Calculated properties

According to r²SCAN with HSE06 band edges, a Mn-on-As substitution in orthorhombic As2O5 (space group P212121, #19) (4a site at (0.12, 0.03, 0.28)) has a transition level ε(+/2+) measured from the VBM of 0.61 eV, a transition level ε(+/2+) measured down from the CBM of 3.16 eV, a transition level ε(0/+) measured from the VBM of 1.41 eV and a transition level ε(0/+) measured down from the CBM of 2.36 eV. According to r²SCAN + spin-orbit coupling, trigonal BiCr(PO4)2 (space group P-3m1, #164) has a MAE density of -0.067 MJ/m³ and a magneto-crystalline anisotropy energy E_MCA of -0.062 meV per magnetic atom. According to r²SCAN, tetragonal V7Co (space group I4/mmm, #139) has a bulk modulus B_0 of 189 GPa. According to r²SCAN+rVV10, the Cu (111)/IrSi (010) interface has an equilibrium contact angle of 29 deg. At the HSE06 level, BaLaCr2O8 (space group C2) shows a calculated bandgap of 0.39 eV. At the r²SCAN + spin-orbit coupling level, electron carriers in orthorhombic YIrGe2 (space group Immm, #71) (remark: The undoped crystal's own electrons and holes change the coefficient by 10 μV/K or more up to 10²¹ per cm³ at 300 K, up to 10²¹ at 600 K and up to 10²¹ at 900 K, and the second set's often at heavier doping and lower temperature too. Those values hang on the overlap, and on giving electrons and holes the same relaxation time. HSE06 gives these bands no gap) shows a highest power factor normalised by the relaxation time at 300 K of 0.39 ×10¹⁰ W/(m K² s) and a highest power factor normalised by the relaxation time at 600 K of 1.5 ×10¹⁰ W/(m K² s). At the r²SCAN+rVV10 with HSE06 band edges level, Si on Sb's site in BaSb2F12 (space group P-1) (in the growth that favours it most) (remark: further charges may be stable) shows a ΔH_f (E_F = E_VBM + E_g/2) of 0.41 eV. At the r²SCAN level, rhombohedral AlTa3(PO4)6 (space group R3, #146) (absolute temperature 300 K) shows a cutoff frequency for 50% of the phonon heat transport in 100 nm grains of 65 cm-1 and a cutoff frequency for 90% of the phonon heat transport in 100 nm grains of 216 cm-1.